When a surface O atom (bonded to Zr, and to Zr of the adsorbate; accepting an H bond from O; 0.3 Å above the adsorbate-free surface's top heavy atom) beside the adsorbed product of the step O-Zr(C5H5)(NMe2)2* + H2O → O-Zr(C5H5)(NMe2)(OH)* + HNMe2 (earlier: ZrCp(NMe2)3 binds at O-H and loses NMe2 as HNMe2) on hydroxylated monoclinic ZrO₂ (1̄11) facet with 4.5 μ-OH groups per nm² (surface concentration Γ = 0.75 nm⁻²) is calculated with HSE06 ΔSCF on r²SCAN+rVV10 geometries (remark: its lab check passed, but had no case like this; the product may have lower forms), the O 1s binding energy (referenced to the vacuum level of the adsorbate-free surface, calibrated to one measured line) is 534.26 eV and the O 1s core-level shift with respect to the substrate line is -0.37 eV.
When an O atom (bonded to 3 Mo of the surface) of the adsorbed product of the step OMe* → O* + CH3* (earlier: OMe is adsorbed alone) on bare Mo(110) (coverage 0.89 per nm²) is calculated with RPBE ΔSCF on r²SCAN+rVV10 geometries (remark: the product may have lower forms), the EB(O 1s) (EF = 0, calibrated to one experimental line) is 530.34 eV.
We ran PBEsol ΔSCF on r²SCAN+rVV10 geometries on a surface O atom (bonded to Si, and to Hf of the adsorbate; 0.2 Å below the adsorbate-free surface's top heavy atom; one of 2 alike) beside reacted HfF4 (split into F2Hf (on O) and 2 × F (on Si)) on dried amorphous SiO₂ substrate with exposed, strained silicon sites and 1.4 × 10¹⁴ free OH groups per cm² (surface concentration Γ = 0.69 nm⁻²) (remark: its lab check passed, but had no case like this; one small patch, and a learned potential made the glass; the surface is metastable, as it has a lower form; other products may be lower) and found that its O 1s binding energy (referenced to the vacuum level of the adsorbate-free surface, calibrated to one measured line) is 537.23 eV and its O 1s core-level shift with respect to the substrate line is -0.95 eV.
We ran r²SCAN ΔSCF on r²SCAN+rVV10 geometries on an O atom (bonded to C; one of 5 alike) of intact adsorbed Mo(CO)6 on fluorinated monoclinic HfO2(-111), with 18.3 F per nm² (coverage 0.76 per nm²) (remark: its lab check passed, but had no case like this; the surface is metastable, as it has a lower form; a bond of the surface opens) and found that its O 1s binding energy (referenced to the vacuum level of the adsorbate-free surface, calibrated to one measured line) is 539.67 eV, its O 1s core-level shift with respect to the substrate line is 1.84 eV, its O 1s XPS shift due to initial-state effects, measured from the substrate's own peak is 1.07 eV and its final-state relaxation term in BE(O 1s) − BE(substrate O 1s) is 0.77 eV.
We ran RPBE ΔSCF on r²SCAN+rVV10 geometries on a surface O atom (bonded to 2 Ru, and to Si of the adsorbate; 0.6 Å above the adsorbate-free surface's top heavy atom) beside reacted Si(nPr)Cl3 (split into C3H7ClSi (on O and Ru) and 2 × Cl (on Ru)) on Ru(0001) surface with a 1/4 ML p(2×2) oxygen adlayer in hcp hollow sites (surface concentration Γ = 0.99 nm⁻²) (remark: its lab check passed, but had no case like this; other products may be lower) and found that its EB(O 1s) (EF = 0, calibrated to one experimental line) is 530.00 eV.
When an O atom (bonded to 3 Hf at 2.09 to 2.33 Å and 1 Ta at 2.10 Å; 2.0 Å into the amorphous HfO2 from the electrode's outer plane) in a stack of amorphous HfO₂ sandwiched between TaN(001) electrodes with 4.8 additional O atoms/nm² is calculated with r²SCAN ΔSCF (remark: atoms' shifts narrowly missed their lab check; one small model of the interface; the stack has a lower, rebuilt form; the oxide's binding energies are probably too high), the EB(O 1s) relative to EF, calibrated to one measured peak is 531.07 eV.
When an O atom (bonded to C and Ti; one of 2 alike) of intact adsorbed Ti(OMe)4 on bare Si(100), with buckled dimers (p(2×2)) (coverage 0.85 per nm²) is calculated with HSE06 ΔSCF on r²SCAN+rVV10 geometries (remark: its lab check passed, but had no case like this; less sure, as electrons probably drifted into a level that the hole pulls down), the O 1s binding energy (referenced to the vacuum level of the adsorbate-free surface, calibrated to one measured line) is 536.73 eV.
When a surface O atom (bonded to H and 3 In; donating an H bond to S; 0.9 Å below the adsorbate-free surface's top heavy atom) beside reacted EtSH (split into C2H5S (on In) and H (on O)) on hydroxylated bixbyite In₂O₃(111) substrate with 3.4 × 10¹⁴ bridging OH groups/cm² (surface concentration Γ = 0.56 nm⁻²) is calculated with PBEsol ΔSCF on r²SCAN+rVV10 geometries (remark: its lab check passed, but had no case like this; other products may be lower), the O 1s binding energy (referenced to the vacuum level of the adsorbate-free surface, calibrated to one measured line) is 535.87 eV and the O 1s core-level shift with respect to the substrate line is 1.81 eV.
When the mean line of the regular O atoms inside the amorphous SiO2 in a stack of SiO₂/Si(110) is calculated with r²SCAN ΔSCF on HSE06 geometries (remark: one small model of the interface), the O 1s binding energy relative to the Si valence band maximum, calibrated to one experimental peak is 532.38 eV.
We ran PBEsol ΔSCF on r²SCAN+rVV10 geometries on a surface O atom (bonded to 3 Al, and to P of the adsorbate; level with the adsorbate-free surface's top heavy atom; one of 3 alike) beside reacted PCl3 (split into P (on O) and 3 × Cl (on Al)) on clean α-Al₂O₃(0001) slab (surface concentration Γ = 0.73 nm⁻²) (remark: its lab check passed, but had no case like this; other products may be lower) and found that its O 1s binding energy (referenced to the vacuum level of the adsorbate-free surface, calibrated to one measured line) is 537.35 eV and its O 1s core-level shift with respect to the substrate line is 1.89 eV.
When an O atom (bonded to 1 Ti at 1.73 Å and 1 Hf at 2.22 Å with an angle of 134°; 2.1 Å into the amorphous HfO2 from the electrode's outer plane) in a stack of amorphous HfO₂ sandwiched between TiN(001) electrodes with 5.2 additional O atoms/nm² is calculated with PBEsol ΔSCF on r²SCAN geometries (remark: atoms' shifts narrowly missed their lab check; one small model of the interface; the stack has a lower, rebuilt form; the oxide's binding energies are probably too high), the EB(O 1s) relative to EF, calibrated to one measured peak is 529.56 eV.
When a surface O atom (bonded to 2 Ga; 0.4 Å below the surface's top heavy atom) of bare amorphous InGaZnO4 is calculated with HSE06 ΔSCF on r²SCAN+rVV10 geometries (remark: its lab check passed, but had no case like this; one small patch, and a learned potential made the glass), the O 1s photoelectron peak position on a vacuum-referenced binding-energy scale calibrated with one experimental line is 535.72 eV and the O 1s core-level shift with respect to the substrate line is -0.33 eV.
When an O atom (bonded to 3 Hf at 2.03 to 2.15 Å; 4.4 Å into the monoclinic HfO2(010) from the electrode's outer plane) in a stack of monoclinic HfO2(010) between W(110) electrodes is calculated with PBEsol ΔSCF on r²SCAN geometries (remark: atoms' shifts narrowly missed their lab check; one small model of the interface; the oxide's binding energies are probably too high), the EB(O 1s) relative to EF, calibrated to one measured peak is 531.08 eV.
When a surface O atom (bonded to H and Al; accepting an H bond from O, donating an H bond to Cl; level with the adsorbate-free surface's top heavy atom) beside intact adsorbed HfCl4 on AlN(0001) with its top Al layer fully capped by OH and H₂O in a 3:1 ratio (surface concentration Γ = 1.00 nm⁻²) is calculated with PBEsol ΔSCF on r²SCAN+rVV10 geometries (remark: its lab check passed, but had no case like this; the slab has an unscreened polarization field; the surface is metastable, as it has a lower form; the slab's own field lowers the top's lines by roughly 0.55 eV against the substrate's; at best metastable, as a reacted form is lower; a bond of the surface opens), the O 1s binding energy (referenced to the vacuum level of the adsorbate-free surface, calibrated to one measured line) is 536.13 eV.
When a surface O atom (bonded to Ga, and to Hf of the adsorbate; level with the adsorbate-free surface's top heavy atom) beside the adsorbed product of the step O-H* + HfCl4 → O-HfCl3* + HCl on GaAs(110) with one OH adsorbed at each top-layer Ga site and one H at each top-layer As site (surface concentration Γ = 0.74 nm⁻²) is calculated with r²SCAN ΔSCF on r²SCAN+rVV10 geometries (remark: its lab check passed, but had no case like this; the surface is metastable, as it has a lower form; the product may have lower forms), the O 1s binding energy (referenced to the vacuum level of the adsorbate-free surface, calibrated to one measured line) is 534.81 eV.
We ran r²SCAN ΔSCF on an O atom (bonded to 2 Si at 1.62 to 1.63 Å with an angle of 126°; 4.2 Å into the amorphous SiO2 from the electrode's outer plane) in a stack of Mo(110)/a-SiO₂/Mo(110) (+1.8 O/nm²) (remark: atoms' shifts narrowly missed their lab check; one small model of the interface; the stack has a lower, rebuilt form; the oxide's binding energies are probably too high) and found that its EB(O 1s) relative to EF, calibrated to one measured peak is 532.48 eV.
We ran LAK ΔSCF on r²SCAN geometries on an O atom (bonded to 2 Hf at 2.00 to 2.05 Å and 1 Ti at 2.02 Å; 2.0 Å into the amorphous HfO2 from the electrode's outer plane) in a stack of amorphous HfO2 between Ti3AlC(001) electrodes (remark: atoms' shifts narrowly missed their lab check; one small model of the interface; the stack's own moments are left out; the oxide's binding energies are probably too high) and found that its EB(O 1s) relative to EF, calibrated to one measured peak is 530.79 eV.
When an O atom (in C2H5O; bonded to C, and to Si of the surface) of reacted EtOH (split into C2H5O (on Si) and H (on N)) on bare β-Si3N4(0001) (coverage 0.67 per nm²) is calculated with r²SCAN ΔSCF on r²SCAN+rVV10 geometries (remark: its lab check passed, but had no case like this; the surface is metastable, as it has a lower form; other products may be lower), the O 1s binding energy (referenced to the vacuum level of the adsorbate-free surface, calibrated to one measured line) is 537.10 eV.
We ran LAK ΔSCF on r²SCAN geometries on an O atom (bonded to 2 Hf at 2.01 to 2.16 Å and 1 Mo at 2.14 Å; 2.1 Å into the monoclinic HfO2(010) from the electrode's outer plane) in a stack of monoclinic HfO₂(010) sandwiched between Mo(110) electrodes with 5.6 additional O atoms/nm² (remark: atoms' shifts narrowly missed their lab check; one small model of the interface; the oxide's binding energies are probably too high) and found that its EB(O 1s) relative to EF, calibrated to one measured peak is 529.92 eV.
We ran PBEsol ΔSCF on r²SCAN+rVV10 geometries on a surface O atom (bonded to H, and to Si of the adsorbate; 1.7 Å above the adsorbate-free surface's top heavy atom) beside reacted SiH3(NiPr2) (split into C6H14NSi (on Ir and O), 2 × H (on Ir) and OH (with O from the slab, with no bond to the surface)) on Ir(111), with a quarter layer of O in fcc hollows (2×2) (coverage 0.98 per nm²) (remark: its lab check passed, but had no case like this; other products may be lower) and found that its EB(O 1s) (EF = 0, calibrated to one experimental line) is 531.17 eV.
We ran r²SCAN ΔSCF on r²SCAN+rVV10 geometries on an O atom (bonded to 2 Si of the surface; accepting an H bond from O) of reacted H2O2 (split into O (on Si), OH (on Si) and H2O (with OH from the slab, with no bond to the surface)) on Si₀.₅Ge₀.₅(100) surface with OH bound to the Si atom and H to the Ge atom of each dimer, on alternating sides of the row (surface concentration Γ = 0.82 nm⁻²) (remark: one random arrangement of the alloy; other products may be lower) and found that its O 1s binding energy (referenced to the vacuum level of the adsorbate-free surface, calibrated to one measured line) is 535.85 eV.
We ran PBEsol ΔSCF on r²SCAN+rVV10 geometries on a surface O atom (bonded to Ti; accepting an H bond from N, accepting 2 H bonds from O; 0.2 Å below the adsorbate-free surface's top heavy atom) beside reacted BuNH2 (turned into C4H12N (with H from the slab, with no bond to the surface)) on anatase TiO₂(001) hydroxylated to 4.7 terminal OH groups/nm² (surface concentration Γ = 0.78 nm⁻²) (remark: the real surface's full reconstruction is left out; other products may be lower) and found that its O 1s binding energy (referenced to the vacuum level of the adsorbate-free surface, calibrated to one measured line) is 535.41 eV and its O 1s core-level shift with respect to the substrate line is -0.28 eV.
When a surface O atom (bonded to H, and to C of the adsorbate; donating an H bond to O; 2.0 Å above the adsorbate-free surface's top heavy atom) beside reacted butanal (turned into C4H9O2 (with OH from the slab, on Ti)) on (111) face of TiN with a full O adlayer, one-third H-capped, occupying the positions of the missing next N layer (surface concentration Γ = 1.08 nm⁻²) is calculated with r²SCAN ΔSCF on r²SCAN+rVV10 geometries (remark: its lab check passed, but had no case like this; an idealized termination; other products may be lower; the hole is probably overscreened in this small cell), the EB(O 1s) (EF = 0, calibrated to one experimental line) is 533.01 eV.
When a surface O atom (bonded to H, and to O of the adsorbate; donating an H bond to O; 1.4 Å above the adsorbate-free surface's top heavy atom) beside reacted atomic O (turned into HO2 (with OH from the slab, on Mg)) on hydroxylated MgO(111), with 13.1 bridging OH per nm² (coverage 1.09 per nm²) is calculated with HSE06 ΔSCF on r²SCAN+rVV10 geometries (remark: other products may be lower; less sure, as electrons probably drifted into a level that the hole pulls down), the O 1s binding energy (referenced to the vacuum level of the adsorbate-free surface, calibrated to one measured line) is 536.33 eV and the O 1s core-level shift with respect to the substrate line is 4.24 eV.
When an O atom (bonded to H and O) of intact adsorbed H2O2 on bare RuAl(110) (coverage 1.00 per nm²) is calculated with RPBE ΔSCF on r²SCAN+rVV10 geometries (remark: its lab check passed, but had no case like this; at best metastable, as a reacted form is lower), the EB(O 1s) (EF = 0, calibrated to one experimental line) is 531.59 eV.
We ran r²SCAN ΔSCF on r²SCAN+rVV10 geometries on an O atom (bonded to 3 W of the surface; one of 3 alike) of reacted O3 (split into 3 × O (on W)) on clean W(110) (surface concentration Γ = 0.88 nm⁻²) (remark: its lab check passed, but had no case like this; other products may be lower) and found that its EB(O 1s) (EF = 0, calibrated to one experimental line) is 530.50 eV.